First-principles data

compound  space group  system  method  result  measured
hexagonal Mg2Ni  P6_222, hexagonal  at 10 gigapascals  GGA-PBE  lattice constant a 4.994 angstrom; c 12.70 angstrom; density ρ 3.898 g cm⁻³; average distance from each atom to its closest neighbor 2.548 angstrom; minimum distance from Ni to its nearest neighbors 2.497 angstrom; maximum distance from Ni to its first-shell neighbors 2.588 angstrom  Mg2Ni (Mg2Ni type, P6222) at ambient pressure: density 3.46 g/cm³; Mg2Ni (hexagonal Mg2Ni, P6222) at ambient pressure: a = 5.223, c = 13.3 Å (polycrystal, microcrystalline)
CuGaCl4  C2/m, monoclinic  -  PBE+D3(BJ)  lattice constant a 11.67 angstrom; unit cell dimension b 3.549 angstrom; c 6.222 angstrom; density ρ 3.612 g cm⁻³; average distance from each atom to its closest neighbor 2.401 angstrom; cell angle beta (conventional cell) 101.1 deg  -
Fe3Pt4Ni5  Amm2, orthorhombic  biaxially strained by +4.5% in the (010) plane  GGA-PBEsol  lattice constant a 3.832 angstrom; unit cell dimension b 15.11 angstrom; c 5.433 angstrom; density ρ 13.10 g cm⁻³; average distance from each atom to its closest neighbor 2.498 angstrom; minimum distance from Ni to its nearest neighbors 2.455 angstrom  -
Tl3SbCl6  Fm-3m, cubic  at 6 gigapascals  GGA-PBE  lattice constant a 10.57 angstrom; density ρ 5.322 g cm⁻³; average distance from each atom to its closest neighbor 2.810 angstrom  -
Al2B2N3P  Pmm2, orthorhombic  at 2 gigapascals  rev-vdW-DF2  lattice constant a 2.997 angstrom; unit cell dimension b 5.946 angstrom; c 5.343 angstrom; density ρ 2.591 g cm⁻³; average distance from each atom to its closest neighbor 1.603 angstrom; minimum distance from Al to its nearest neighbors 1.718 angstrom  -
Ca5MnAl4Ge5  P3m1, trigonal  -  GGA-PBE  lattice constant a 4.266 angstrom; c 21.78 angstrom  -
Ir2Cu3Al3  P-6m2, hexagonal  at 6 gigapascals  GGA-PBE  lattice constant a 4.177 angstrom; c 7.588 angstrom; density ρ 9.502 g cm⁻³; average distance from each atom to its closest neighbor 2.444 angstrom; minimum distance from Cu to its nearest neighbors 2.412 angstrom; maximum distance from Cu to its first-shell neighbors 2.714 angstrom  -
AgCu2Al  R-3m, rhombohedral  at 4 gigapascals  GGA-PBE  lattice constant a 4.253 angstrom; c 20.91 angstrom; density ρ 7.966 g cm⁻³; average distance from each atom to its closest neighbor 2.530 angstrom; minimum distance from Al to its nearest neighbors 2.574 angstrom; maximum distance from Al to its first-shell neighbors 2.903 angstrom  -